Computed values

[SevenNet-l3i5 (machine-learned potential)] MoTa4 (R-3m, #166): E_form = -0.06 eV atom⁻¹
[r²SCAN] CaClO (C2/m, #12) (remark: doubtful: two programs disagree under PBEsol): hole conductivity effective mass (directional harmonic mean) = 7.643 m0
[EAM (force field)] Mo5Ta (P2/m, #10), +1% uniaxial strain along [100]: E(ε) − E(0) = 1.472 meV atom⁻¹, longitudinal stress in uniaxial tension (+) or compression (−) = 2.959 GPa
[r²SCAN] Co4NiTi (F-43m, #216) (remark: doubtful): E_form = -0.11 eV atom⁻¹
[rVV10] Ta4Te5Se3 (Cm): B_0 = 37 GPa
[r²SCAN] InO6ScZn3 (R3m, #160): lowest zone-center optical phonon frequency (negative if imaginary) = 56.93 cm^-1, average high-frequency dielectric constant = 4.184, polarization-averaged long-wavelength refractive index = 2.045
[rVV10] Sb2AsS2 (C2/m), at 2 GPa: lowest zone-center optical phonon frequency (negative if imaginary) = 33.47 cm^-1
[PBEsol] Mg2HfTiAg8 (Immm): volume per atom = 17.1 Å^3/atom
[WC] Cr10ReW (C2/m, #12) (remark: doubtful: the run may have ended in a false, metastable or unconverged electronic or spin state): magnetization M = 0.00 μB per atom
[vdW-DF-C09] Al3NPAs (Imm2), +1% uniaxial strain along [010]: theoretical minimum direct band gap = 0.494 eV
[PBEsol] Au2S2SeSn (Cmc2_1, #36): E_form = -0.14 eV atom⁻¹
[r²SCAN] CoIr3Ni (Cm, #8): density = 17.83 g/cc, avg. NN distance r_NN = 2.586 angstrom, lattice parameter a = 8.266 angstrom, lattice constant b = 3.711 angstrom, c-axis lattice parameter = 5.875 angstrom, β angle of the conventional unit cell = 134.1 °